{"formula": "orthorhombic BiCoGeO₅", "sg": "#55", "xc": "r2SCAN+U", "E_f [eV per atom]": -1.5}
{"formula": "monoclinic CsBa₄CuTa₂Nb₄O₂₀", "sg": "#6", "xc": "DFT-r2SCAN", "E_f [eV per atom]": -3.0}
{"formula": "tetragonal Zr₂CuAu₃In₂", "sg": "#115", "xc": "DFT-HSE06", "E_f [eV per atom]": -0.5}
{"formula": "hexagonal TaAl₁₂", "sg": "#176", "xc": "DFT-PBEsol", "E_f [eV per atom]": 0.0}